With PBE0-D3(BJ)//ωB97X-D3(BJ), we obtain for the vapor-phase conversion of SiH2I2 and AlI3 into SiHI3 and AlHI2 by exchange of ligands (remark: not checked against measurements; the saddle lies below the separated products) an enthalpy of the singlet transition state relative to the separated reactants at 298 K of 49.6 kJ mol⁻¹. Calculations on the gas-phase ligand exchange CpNi(allyl) + BCl3 → CpNiCl + BCl2CH2CHCH2 with ωB97M-V//ωB97X-D3(BJ) (remark: not checked against measurements) yield a H(TS) − H(separated reactants) at 298 K on the triplet (S = 1) surface of 68.9 kJ mol⁻¹.